Computed values

Crystal	Space group	System	Functional	Remark	Result
intermetallic Fe7Ni3	-	slab model of the (100) surface, ≈13-Å-thick layer, film plane {110} in the underlying cubic frame, outermost Fe exchanged for Ru	PBEsol	-	mean distance to the closest neighbouring atom 2.438 Å; vertical height h between the lowest and highest atoms 11.23 Å; distance from a substituted site to the nearest host atom in the film 2.415 Å
AgHgSI	P2_12_12_1	-	PBEsol	-	theoretical widest band gap in the vicinity of the Fermi level 1.256 eV; theoretical HOMO-LUMO energy gap ΔE_HL 1.256 eV
tantalum germanide (Ta10Ge7)	P-31m	-	PET-MAD-S 1.6 (machine-learned potential)	without LO-TO splitting	highest optical phonon frequency at Γ 298 1/cm
Hf4Ti3CN6	R3m	Mo_Hf defect (site 4 of 4), doped with 25% molybdenum	r2SCAN	-	unit-cell parameter a 3.123 Å; c 52.86 Å; ⟨d⟩ from the doped site to its 6 NNs 2.191 Å; volume change per atom -2.320 %